crystal, space group, case, method, remark, result
tetragonal PbTiO3, -, Al on the Pb site, DFT-HSE06, -, "closest aluminum–oxygen distance, charge state +1 1.79 Å; Al displacement from the ideal lattice site, charge state +1 1.30 Å; closest aluminum–oxygen distance, charge state 0 1.79 Å; Al displacement from the ideal lattice site, charge state 0 1.31 Å"
B2 NiAl, #221, Cr on the Al site, DFT-r2SCAN, not checked against measurements, "one third of the trace of the isotropic elastic dipole tensor, Tr(P)/3 (positive if the defect expands the lattice) 1.5 eV"
"slab model of the orthorhombic Pbcn Hf0.5Zr0.5O2 (001) surface (free-standing, 6 cation layers)", -, "indexed with a = 5.0 Å, b = 5.7 Å, c = 5.2 Å, alternating Hf/Zr layers, coverage of 1 H2O per 28 Å² surface cell on each side", r2SCAN+rVV10, the same calculation in HSE06 missed its lab check; sensitive to the arrangement of H; the k-mesh can miss a band edge, ionisation potential from the bulk valence band maximum averaged over the two faces 6.62 eV
the gas-phase dissociation SnF2(OH) → SnF(OH) + F, -, -, B2GP-PLYP-D3(BJ)//ωB97X-D3(BJ), not checked against measurements, bond dissociation energy at 0 K 2.59 eV
F + Fe system (two neutral atoms in free space), -, "lowest electronic state found, head-on collision, vs. center-of-mass energy", scalar-relativistic Hartree-Fock, not checked against measurements, internuclear separation at closest approach for E = 1000 eV 0.3922 Å; internuclear separation at closest approach for E = 3000 eV 0.2455 Å
gas-phase reaction Ir(EtCp)(chd) + H2 → IrH(chd) + EtCpH, -, "chd: 1,3-cyclohexadiene", transition-state theory on CCSD(T)//PBE0-D3(BJ), not checked against measurements; the saddle lies below the separated products; oxidative addition wasn't searched, "lg(k′/s⁻¹) at 200 °C and 100 Pa coreactant partial pressure, pseudo-first-order -17.0; lg(k′/s⁻¹) at 300 °C and 100 Pa coreactant partial pressure, pseudo-first-order -12.2; lg(k′/s⁻¹) at 400 °C and 100 Pa coreactant partial pressure, pseudo-first-order -8.8"
Si(001) surface with a 2×1 surface unit cell and Br termination, -, "neutral As atom on Si's site, surface supercell of 2.36 nm²", rev-vdW-DF2//r2SCAN+rVV10, r2SCAN+rVV10 missed its lab check, "segregation energy from layer 9 to layer 6, negative if favorable 0.01 eV; segregation energy from the ninth atomic layer to the top atomic layer, with that site's Br gone to the gas as ½ Br2 (negative if favourable) 0.31 eV"
the reaction SiCl3N(CH3)2* → N(CH3)2* + SiCl3* on Si-terminated tetragonal WSi2(112), -, -, RPBE//rev-vdW-DF2, "only an estimate, as no saddle converged", "transition-state level on the energy profile, with the gas-phase reactant as zero 1.64 eV"
In + Sb system (two neutral atoms in free space), -, "energies in the center-of-mass system, classical scattering by the repulsive branch of the lowest state identified", scalar-relativistic Hartree-Fock, not checked against measurements, σm at 100 eV 5.52 Å²; σm at 300 eV 3.62 Å²; σm at 1000 eV 2.06 Å²; σm at 3000 eV 1.11 Å²
amorphous indium gallium zinc oxide with an atomic ratio of In:Ga:Zn = 1:4:1, -, "O atom (bonded to 2 In and 1 Ga; 3.64 Å from the defect) at interstitial H (charge -1; as H on metal; nearest metals Ga at 1.5 Å, Zn at 1.7 Å, Ga at 2.9 Å, Ga at 3.3 Å and Ga at 3.4 Å)", DFT-r2SCAN, such values missed their lab check; a learned potential made the glass; usually not the lowest form at this charge, ¹⁷O C_Q 4.74 MHz; asymmetry parameter η of the electric field gradient tensor 0.73
Fe3Al2Si4, Cmcm, "r2SCAN structure, axes a < c < b", DFT-PBEsol, -, "ballistic-limit conductance per cross-sectional area, current crossing the (001) plane 0.0851 ×10¹⁵ S/m²; ballistic-limit conductance per cross-sectional area, current crossing the (100) plane 0.540 ×10¹⁵ S/m²; ballistic-limit conductance per cross-sectional area, current crossing the (010) plane 0.0897 ×10¹⁵ S/m²; ballistic-limit conductance per cross-sectional area, current crossing the (110) plane 0.518 ×10¹⁵ S/m²; ballistic-limit conductance per cross-sectional area, current crossing the (101) plane 0.508 ×10¹⁵ S/m²; ballistic-limit conductance per cross-sectional area, current crossing the (011) plane 0.0874 ×10¹⁵ S/m²"
CHCHCCC adsorbed on the Ni/Si-terminated NiSi(111) surface, -, -, rev-vdW-DF2, this method missed its lab check, ΔE_form (ref. CH4(g) and H2(g)) 7.01 eV
β-Ta2H, -, "r2SCAN-relaxed structure, a < b < c", r2SCAN + Boltzmann transport with a constant mean free path, this method missed its lab check, "weak-field ordinary Hall coefficient at 295 K with the magnetic field along the a axis 2.71 ×10⁻¹⁰ m³/C; normal Hall coefficient at 295 K (low field along b, negative for n-type conduction) 1.57 ×10⁻¹⁰ m³/C; ordinary Hall coefficient R0 in the low-field limit (T = 295 K, H ∥ c, negative for electrons) 0.979 ×10⁻¹⁰ m³/C; ordinary Hall coefficient R0 in the weak-field limit at 295 K, averaged over directions (negative for electron-like carriers) 1.75 ×10⁻¹⁰ m³/C"
"hydroxylated monoclinic HfO2(001), with 7.6 bridging OH per nm², after replacing 0.9 OH per nm² by Br", -, 1.05 nm² cell, RPBE//r2SCAN+rVV10, -, "change in vacuum level on surface modification, aligned to the potential in the slab interior 0.26 eV"
gas-phase reaction HfCl4 + Si(O)(OSiH3)2 → Hf(OSiCl(OSiH3)2)Cl3, -, "second reactant: a molecular model of a silanone, which is an Si=O; surface modeled: silica", ωB97X-D3(BJ), -, molar reaction entropy ΔrS at T = 298 K and p = 1 bar -172.2 J/(mol K); ZPE correction to ΔH_rxn 6.7 kJ/mol
SiOC(CH3)(CHC(CH3)(O)) adsorbed on Si-terminated MnP-type RhSi(011) (axes b < a < c), -, -, rev-vdW-DF2, -, internal O-Si bond length of the adsorbate 1.64 Å
the fcc Al(111) / 8 C atoms per nm² / fcc Al(111) junction, -, "listed from the bottom up, close-packed rows parallel, the two leads aligned", r2SCAN + Landauer transport, this method missed its lab check on sharp joins of pure metals; an idealized interface, specific resistance 0.605 fΩ m²; average reflection probability R 45.9 %; Landauer–Büttiker conductance per unit area 0.7581 ×10¹⁵ S/m²
gaseous FeF2(CO)3, -, name: tricarbonyldifluoroiron, B2GP-PLYP-D3(BJ)//ωB97X-D3(BJ), not checked against measurements, VIE 9.00 eV; vertical electron affinity EA_v 0.01 eV
amorphous SiO2 with 4.1 OH/nm², -, "reaction Ru(C6H6)(chd) → Ru(C6H6)* + chd (Ru(C6H6)(chd) = (benzene)(1,3-cyclohexadiene)ruthenium) at a full inhibitor layer of bis(dimethylamino)dimethylsilane (bound by SiMe2(NMe2)2 + H* → SiC4H12N* + C2H7N; 2.1 per nm²), less one molecule per cell,, supercell area 1.45 nm², p_gas = 10 Pa", transition-state theory on rev-vdW-DF2//r2SCAN+rVV10, "not checked against measurements; from a constrained structure, not a true saddle; one patch of a glass that a learned potential made; other bonds change too; the constraint may raise the top; the reference layer relaxed to a lower form; the slab has a lower form; the true top may be higher; with estimated vibrations", "log10 of the net turnover frequency in s⁻¹ at 150 °C, neglecting competing reactions -36.8; log10 of the net turnover frequency in s⁻¹ at 250 °C, neglecting competing reactions -30.0; log10 of the net turnover frequency in s⁻¹ at 350 °C, neglecting competing reactions -25.4"
the gas-phase dissociative electron attachment e⁻ + Si(nPr)(OMe)2 → Si(nPr)(OMe)⁻ + OCH3, -, -, r2SCAN-D4//ωB97X-D3(BJ), not checked against measurements, 0 K thermochemical threshold energy 3.05 eV
an isolated pair of neutral B and C atoms, -, "lowest electronic state found, relative to the separate atoms", scalar-relativistic ωB97M-V, not checked against measurements, interaction energy at a separation of 0.05 Å 6367.8 eV; interaction energy at a separation of 0.07 Å 4098.9 eV; interaction energy at a separation of 0.1 Å 2491.6 eV; interaction energy at a separation of 0.125 Å 1783.8 eV; interaction energy at a separation of 0.15 Å 1331.1 eV; interaction energy at a separation of 0.2 Å 795.7 eV
adsorbed TaNCl3 species on the N-terminated (10-11) facet of ε-phase TaN, -, -, RPBE//rev-vdW-DF2, the same calculation in rev-vdW-DF2 missed its lab check, "ΔE_form (ref. Ta(s), HCl(g), NH3(g), H2(g)) -5.71 eV"
m-phase HfO2(001) on an amorphous SiO2 layer, -, Si atom (bonded to 1 H at 1.48 Å and 4 O at 1.69 to 1.79 Å; bonded to the added H; 4.3 Å into the amorphous SiO2 from the interface) at interstitial H (charge -1; 5.2 Å into the amorphous SiO2 from the interface) in a stack, HSE06 ΔSCF, atoms' shifts narrowly missed their lab check; one small model of the interface; the frozen core made Si's shifts 12% too large in test molecules, "Si 2p BE shift (reference: mean peak position inside the amorphous SiO2, defect absent) -2.03 eV"
pristine Co(0001), -, "reaction [C4H9S]* + MoO2Cl2 → Cl* + [C4H9S]MoO2Cl* at a full inhibitor layer of butanethiol (bound by BuSH → C4H9S* + ½ H2; 6.1 per nm²), less one molecule per cell,, supercell area of 1.47 nm²", optB88-vdW//r2SCAN+rVV10, not checked against measurements, "reaction energy to the adsorbed products, relative to the separated reactants -1.43 eV; overall reaction energy, separated reactants to separated products 1.07 eV"